DFT results

optB88-vdW//rev-vdW-DF2 predicts that the surface reaction between Al(CH3)3* and MoOCl3* giving Al(CH3)3Cl* and MoOCl2* on molybdenum (110) (remark: this method puts whole depositions too far uphill; a pose with a barely broken bond is lower) has a surface reaction energy ΔE, each adsorbate in its own cell of 0.64 eV.

optB88-vdW//rev-vdW-DF2 gives CF2* → CF* + F* on Ir(111) (remark: not checked against measurements) a surface reaction energy ΔE, each adsorbate in its own cell of -0.56 eV.